Computed values

* Co2BaSb2 in I4/mmm: PBEsol transverse elastic wave velocity in the polycrystal 2.052 km s⁻¹, Debye characteristic temperature from elastic data 243.6 K
* Ni6Rh3ScY2 in C2/m: PET-OMat-S (machine-learned potential) transverse elastic wave velocity in the polycrystal 2.561 km s⁻¹, Debye characteristic temperature from elastic data 349.7 K
* Hg2MgSSe2 in Cmc2_1: PBEsol transverse elastic wave velocity in the polycrystal 1.509 km s⁻¹, Debye characteristic temperature from elastic data 169.7 K
* Zn3SrBa2O6 in C2: HSE06 transverse elastic wave velocity in the polycrystal 2.564 km s⁻¹, Debye characteristic temperature from elastic data 337.6 K